Computed values

Crystal, Case, Functional, Remark, Result
one S atom on free-standing monolayer h-BN with a Stone-Wales defect, "the relaxed defect's two sides differ, and one is called the upper", transition-state theory on r²SCAN+rVV10, "not checked against measurements; bonds of the sheet break open; new bonds form within the sheet; leaves out a step that changes one of the sheet's bonds; the atom heals the defect; only between two bound sites, not for getting free; rough, by a factor of ten or more; no tunnelling", "log10 k in s⁻¹ for penetration from the landing site, arrival from above, 25 °C -16.7; log10 of the prefactor for crossing the barrier through the sheet in s⁻¹ (from where it lands from above, 25 °C) 12.2; log10 k in s⁻¹ for penetration from the landing site, arrival from above, 400 °C -0.5; log10 of the prefactor for crossing the barrier through the sheet in s⁻¹ (from where it lands from above, 400 °C) 12.3"
one He atom on unsupported pristine monolayer MoSe2 in the 1H phase, -, transition-state theory on HSE06-D3(BJ) on r²SCAN+rVV10 geometries, "not checked against measurements; rough, by a factor of ten or more; no tunnelling", "log10 k (through-sheet barrier-crossing rate k in s⁻¹ per opening, from gas at 1 bar, 25 °C) -71.4; log10 k (through-sheet barrier-crossing rate k in s⁻¹ per opening, from gas at 1 bar, 400 °C) -27.9"
one Ar atom on free-standing graphene with a Stone-Wales defect, -, transition-state theory on RPBE-D3(0) on r²SCAN+rVV10 geometries, "not checked against measurements; bonds of the sheet break open; rough, by a factor of ten or more; no tunnelling", "log10 k (through-sheet barrier-crossing rate k in s⁻¹ per opening, from gas at 1 bar, 25 °C) -232.3; log10 k (through-sheet barrier-crossing rate k in s⁻¹ per opening, from gas at 1 bar, 400 °C) -99.8"
one F atom on unsupported pristine monolayer WSe2 in the 1H phase, -, transition-state theory on HSE06-D3(BJ) on r²SCAN+rVV10 geometries, "not checked against measurements; the atom probably desorbs more easily than it passes; rough, by a factor of ten or more; no tunnelling", "base-10 logarithm of the through-sheet barrier-crossing rate in s⁻¹ (from the landing position, 25 °C) -41.7; base-10 logarithm of the through-sheet barrier-crossing rate in s⁻¹ (from the landing position, 400 °C) -12.0"
one boron atom on suspended monolayer 1H-WS2 with a single top-side sulfur vacancy, -, transition-state theory on HSE06-D3(BJ) on r²SCAN+rVV10 geometries, "not checked against measurements; bonds of the sheet break open; only between two bound sites, not for getting free; rough, by a factor of ten or more; no tunnelling", "log10 k in s⁻¹ for penetration from the landing site, arrival from above, 25 °C -36.7; log10 k in s⁻¹ for penetration from the landing site, arrival from above, 400 °C -9.0"
"one F atom on free-standing monolayer h-BN with a 21.8° tilt boundary of pentagons and heptagons, with B-B bonds", "the relaxed defect's two sides differ, and one is called the upper", transition-state theory on RPBE-D3(0) on r²SCAN+rVV10 geometries, "not checked against measurements; bonds of the sheet break open; rough, by a factor of ten or more; no tunnelling", "log10 k in s⁻¹ for penetration from the landing site, arrival from above, 25 °C -46.9; log10 k in s⁻¹ for penetration from the landing site, arrival from above, 400 °C -13.9"
one Ne atom on free-standing graphene with a trivacancy, -, transition-state theory on HSE06-D3(BJ) on r²SCAN+rVV10 geometries, "not checked against measurements; assumes that the spin changes freely; rough, by a factor of ten or more; no tunnelling", "log10 k (through-sheet barrier-crossing rate k in s⁻¹ per opening, from gas at 1 bar, 25 °C) -42.6; log10 k (through-sheet barrier-crossing rate k in s⁻¹ per opening, from gas at 1 bar, 400 °C) -15.5"
"single Si atom, free-standing graphene, 21.8° tilt grain boundary of 5- and 7-rings", -, transition-state theory on RPBE-D3(0) on r²SCAN+rVV10 geometries, "not checked against measurements; bonds of the sheet break open; a lower site may be missing; the atom probably desorbs more easily than it passes; rough, by a factor of ten or more; no tunnelling", "base-10 logarithm of the through-sheet barrier-crossing rate in s⁻¹ (from the landing position, 25 °C) -45.0; base-10 logarithm of the through-sheet barrier-crossing rate in s⁻¹ (from the landing position, 400 °C) -13.2"
one P atom on free-standing monolayer h-BN with a four-atom hole (one N and its three neighbours) whose 6 rim atoms are replaced by O, -, transition-state theory on r²SCAN+rVV10, "not checked against measurements; the atom probably desorbs more easily than it passes; assumes that the spin changes freely; rough, by a factor of ten or more; no tunnelling", "base-10 logarithm of the through-sheet barrier-crossing rate in s⁻¹ (from the landing position, 25 °C) -22.1; log10 ν₀ for crossing through the sheet from the landing site, 25 °C (ν₀ in s⁻¹) 10.9; base-10 logarithm of the through-sheet barrier-crossing rate in s⁻¹ (from the landing position, 400 °C) -3.7; log10 ν₀ for crossing through the sheet from the landing site, 400 °C (ν₀ in s⁻¹) 10.9"
"Br/graphene (one Br atom, pristine free-standing sheet)", -, transition-state theory on rev-vdW-DF2 on r²SCAN+rVV10 geometries, "not checked against measurements; bonds of the sheet break open; the atom probably desorbs more easily than it passes; rough, by a factor of ten or more; no tunnelling", "base-10 logarithm of the through-sheet barrier-crossing rate in s⁻¹ (from the landing position, 25 °C) -226.5; base-10 logarithm of the through-sheet barrier-crossing rate in s⁻¹ (from the landing position, 400 °C) -94.1"
one He atom on free-standing monolayer 1H-MoS2 with a vacancy of one Mo and three of its S neighbours (cut from the upper face), -, transition-state theory on r²SCAN+rVV10, "not checked against measurements; the defect has reconstructed, with an atom moved to another site; rough, by a factor of ten or more; no tunnelling", "log10 k (through-sheet barrier-crossing rate k in s⁻¹ per opening, from gas at 1 bar, 25 °C) -28.5; log₁₀ of the preexponential factor A in s⁻¹ for crossing the membrane, per opening, from gas at 25 °C and 1 bar 6.0; log10 k (through-sheet barrier-crossing rate k in s⁻¹ per opening, from gas at 1 bar, 400 °C) -8.9; log₁₀ of the preexponential factor A in s⁻¹ for crossing the membrane, per opening, from gas at 400 °C and 1 bar 6.4"
"single N atom, free-standing graphene, 21.8° tilt grain boundary of 5- and 7-rings", -, transition-state theory on r²SCAN+rVV10, "not checked against measurements; bonds of the sheet break open; only between two bound sites, not for getting free; leaving the opening costs more; rough, by a factor of ten or more; no tunnelling", "base-10 logarithm of the through-sheet barrier-crossing rate in s⁻¹ (from the landing position, 25 °C) -5.4; log10 ν₀ for crossing through the sheet from the landing site, 25 °C (ν₀ in s⁻¹) 12.6; base-10 logarithm of the through-sheet barrier-crossing rate in s⁻¹ (from the landing position, 400 °C) 4.8; log10 ν₀ for crossing through the sheet from the landing site, 400 °C (ν₀ in s⁻¹) 12.8"